1. rhombohedral Co₃NiCu₃(11-20) (R3m), 6.2 Å slab: r2SCAN magnetization M 0.9 μB/atom
2. tetragonal Ti₃TaMn₂(101) (P4/mmm), 11.3 Å slab: r2SCAN+rVV10 D(E) averaged from about 0.2 eV below to about 0.2 eV above EF 0.791 states/eV per atom, DOS spin polarization near EF -7.21 %, highest spin moment of any atom 4.173 Bohr magnetons
3. hexagonal Zr₅Ir₃ (P6₃/mcm), rhodium on the iridium site, 1-in-12 replacement: r2SCAN lattice parameter a 8.043 angstrom, unit-cell parameter c 5.515 angstrom, mean distance between the dopant and its 11 nearest neighbours 2.936 angstrom, ΔV_atom/V_atom -0.021 %
4. tetragonal VTe₄ (P4/nbm), two-dimensional (2D) nanosheet, thickness 1 layer: r2SCAN+D3(BJ) D(E) averaged from about 0.2 eV below to about 0.2 eV above EF 0.155 states/eV per atom, highest spin moment of any atom 1.808 Bohr magnetons